K3Er2YS6 in C2/m | r2SCAN+rVV10 | effective mass of electrons along the crystallographic a axis: 0.49 m0 | m_e*[010]: 0.49 m0 | m_e* (⊥ ab): 0.71 m0
Sc3Ge2 in R-3 | r2SCAN | unscreened plasma frequency: 1.43 eV | root mean square (RMS) electron velocity on the Fermi surface: 1.69 ×10⁵ m/s | figure of merit ρ_0λ: 43.8 ×10⁻¹⁶ Ω m² | minimum plasma frequency: 1.13 eV | Drude plasma energy (maximum over directions): 1.55 eV | ρλ product along the best axis: 38.9 ×10⁻¹⁶ Ω m²
barium mercury chromium oxide (Ba₂HgCrO₆) in P-1, triclinic | r2SCAN | mean Bader effective charge Q_B of Ba: 1.63 e | mean Bader effective charge Q_B of Hg: 0.85 e | mean Bader effective charge Q_B of Cr: 2.16 e | mean Bader effective charge Q_B of O: -1.04 e
C₁₉H₁₂O₂S₂ in C2/c, monoclinic | r2SCAN+rVV10 shifted to the HSE06 gap | refractive index for 589 nm light polarised parallel to the b-axis: 1.80 | real part of the refractive index at 589 nm with the electric field 31° off the a axis: 2.09 | RI at 589 nm (50° from the c axis): 2.35